With r2SCAN+rVV10, we obtain for Rb2NaPaS4 in P2/m an electrons per atom (filled shells, Rb 4p) of 6.0, a band centre from the valence band top (filled shells, Rb 4p) of -10.31 eV, an electrons per atom (filled shells, Pa 6d) of 2.7, an electrons per atom (filled shells, Pa 5f) of 1.7, a band centre from the valence band top (filled shells, Pa 5f) of -0.95 eV and an electrons per atom (filled shells, S 3p) of 4.8.
With r2SCAN, we obtain for Ni2Ge (nickel germanide) in P6_3/mmc a colour CIELAB (L*) of 74, a colour CIELAB (a*) of -2, a colour CIELAB (b*) of 10 and a colour CIELAB (C*) of 10.
With r2SCAN, we obtain for the Ca-Mg-Pd compound CaMg5Pd2 in Immm a unscreened plasma energy of free electrons of 5.80 eV, a least unscreened plasma energy over polarisations of 5.53 eV, a lowest plasmon of 9.61 eV, a plasmonic quality −ε1/ε2 at 633 nm of 2.1, a sunlight absorbed by an opaque piece of 19 % and a daylight through a 10 nm film of 43 %.
Calculations on Y4ScS4 (yttrium scandium sulfide) in I4/m with r2SCAN yield a permittivity at 633 nm (ε1) of -8.8 and a permittivity at 633 nm (ε2) of 7.9.
With r2SCAN, we obtain for CaNiCu2 in R-3m a resistivity times mean free path along worst axis of 22.0 ×10⁻¹⁶ Ω m².
Calculations on TmWC2 (thulium tungsten carbide) in Pnma with r2SCAN yield a reflectance (450 nm) of 44 %, a reflectance (550 nm) of 48 %, a reflectance (633 nm) of 48 % and a reflectance (650 nm) of 48 %.
Calculations on Zr2MnNi3 in P63/mmc with r2SCAN yield a bulk modulus of 153 GPa.
With r2SCAN + SOC, we obtain for NaPbF5 in C2/c a r2SCAN gap with the coupling of 3.64 eV.
With r2SCAN, we obtain for the Mo-Rh compound Mo3Rh4 in Immm a reflectance (450 nm) of 67 %, a reflectance (550 nm) of 67 %, a reflectance (633 nm) of 69 % and a reflectance (650 nm) of 69 %.
Calculations on the Ba-Mg-Al-Sn compound Ba2Mg3AlSn4 in P-4m2 with r2SCAN yield a colour CIELAB (L*) of 77, a colour CIELAB (a*) of -2, a colour CIELAB (b*) of -5 and a colour CIELAB (C*) of 6.
With r2SCAN, we obtain for CmMo2O7F in P2/c a sizes of spin moments (with spin-orbit coupling, Cm) of 6.11 μB.
With r2SCAN, we obtain for Zr6CO2 in P-31m a colour CIELAB (L*) of 73, a colour CIELAB (a*) of 2, a colour CIELAB (b*) of 0.00 and a colour CIELAB (C*) of 2.
With r2SCAN, we obtain for MgAuF6 (magnesium gold fluoride) in C2/c an electrons per atom (filled shells, Au 5d) of 8.3, a band centre from the valence band top (filled shells, Au 5d) of -4.80 eV, an electrons per atom (filled shells, F 2p) of 5.6 and a band centre from the valence band top (filled shells, F 2p) of -3.35 eV.
With r2SCAN, we obtain for Sr2PdAu3Al4 in P-4m2 an absorption of a small sphere in water (400 to 700 nm) of 25 μm²/μm³ and an absorption of a small sphere in water (700 to 1350 nm) of 4.7 μm²/μm³.
Calculations on Ag2MgF5 (silver magnesium fluoride) in Pbcn with r2SCAN yield an electrons per atom (filled shells, Ag 4d) of 9.6, a band centre from the Fermi level (filled shells, Ag 4d) of -2.05 eV, an electrons per atom (filled shells, F 2p) of 5.7 and a band centre from the Fermi level (filled shells, F 2p) of -3.48 eV.
With r2SCAN+rVV10, we obtain for Sr2CaUS6 in P21/c a mean Bader basin volume (Sr) of 19.2 Å³, a mean Bader basin volume (Ca) of 13.0 Å³, a mean Bader basin volume (U) of 17.1 Å³ and a mean Bader basin volume (S) of 31.1 Å³.